Computed values

| compound | system | theory | length of the new Hf-O bond in the product [Å] | length of the new H-O bond in the product [Å] |
|---|---|---|---|---|
| α-cristobalite SiO₂(101) with 4.9 single Si-OH groups per nm² | reaction O-Hf(C5H5)2Me* + H2O → O-Hf(C5H5)2(OH)* + CH4 (co-reactant's ligand exchange; following O-H* + HfCp2Me2 → O-Hf(C5H5)2Me* + CH4; the grafted Hf is bonded to one O of the surface), A = 1.63 nm² per surface cell | r²SCAN+rVV10 | 2.06 | 0.99 |